First-principles data

TaNb2Ge6 in C222, (001) surface, 20.2 Å film by r2SCAN+D3(BJ) (remark: doubtful: it includes the strain energy of another functional's geometry) => surface energy 2.21 J/m2
Sn$_{2}$S$_{3}$Te, S-site P (site 2 of 3) in a sheet, 1/18 substitution by PET-OMat-S (machine-learned potential) => substitution energy 1.35 eV
SnGe$_{14}$C in P3m1, #156, neutral C vacancy, 64-atom host supercell, chemical potentials taken from the elemental phases by DFT-PBEsol => defect formation energy -2.90 eV
MoP$_{2}$ (molybdenum diphosphide) in Cmc2$_{1}$, #36, Mo-site Y, 1/12 substitution by r2SCAN+SOC => density of states within about 0.4 eV of the Fermi level 0.236 states/eV per atom